{"compound": "InSbSe2", "space_group": "R-3m, #166", "system": "neutral Sb-site vacancy (V_Sb), Sb-rich chemical potentials", "method": "r2SCAN+rVV10", "formation energy E_f [eV]": -0.2}
{"compound": "CsNi2In9", "space_group": "P6/mmm, #191", "method": "r2SCAN+rVV10", "density ρ [g/cc]": 7.38, "signed distance to the hull of all other phases (positive above) [meV atom⁻¹]": -1, "cohesive energy [eV/atom]": 3.08, "total DOS at the Fermi energy [per eV per atom]": 0.27}
{"compound": "monoclinic Ba2BiTaO6", "method": "r2SCAN, at 0 K, by one route", "P_sp [μC/cm²]": 0}
{"compound": "Mg5Ag3", "space_group": "P4/mmm", "method": "r²SCAN", "magnetization M [μB/atom]": 0.0}
{"compound": "Ba2SmInSe5", "space_group": "Cmc2_1, #36", "method": "r2SCAN+rVV10", "remark": "4f moments left out", "magnetization M [μB/atom]": 0.0}
{"compound": "Zr20Ru4Sb8F", "space_group": "Cm, #8", "system": "NM calculation", "method": "r²SCAN", "density ρ [g/cc]": 7.62, "cohesive energy [eV/atom]": 5.63, "total DOS at the Fermi energy [per eV per atom]": 0.692}
{"compound": "CaZn12", "space_group": "I4/mmm, #139", "system": "NM calculation", "method": "r²SCAN", "volume per atom [Å³/atom]": 15}
{"compound": "(11-20)-oriented BaCu4P2 surface", "space_group": "R-3m, #166", "method": "r²SCAN", "surface energy per unit area [J m-2]": 0.8}
{"compound": "inverse spinel zinc orthostannate", "space_group": "P4_122, #91", "method": "r2SCAN+rVV10", "volume per atom [Å³/atom]": 11}
{"compound": "La4Ga6O15", "space_group": "Ima2, #46", "method": "HSE06", "HSE06 Fermi surface complexity factor for electrons": 1, "HSE06 conduction-band effective mass in the light-mass direction [m_0]": 0.37, "effective mass m* of electrons along the axis of largest mass from the HSE06 hybrid functional [m_0]": 0.41, "smallest HSE06-calculated vertical energy difference between the electron band and the next band near the CB edge [eV]": 1.44, "assured electron complexity factor (HSE06)": 1, "assured electron density-of-states effective mass (HSE06) [m_0]": 0.38}
{"compound": "Cs2CrH5", "space_group": "P4/mmm, #123", "method": "r2SCAN+rVV10", "density ρ [g/cc]": 3.29, "signed distance to the hull of all other phases (positive above) [meV atom⁻¹]": 24, "cohesive energy [eV/atom]": 2.36}
{"compound": "BiSbTe2S", "space_group": "R3m, #160", "method": "r2SCAN+rVV10", "magnetization M [μB/atom]": 0.0}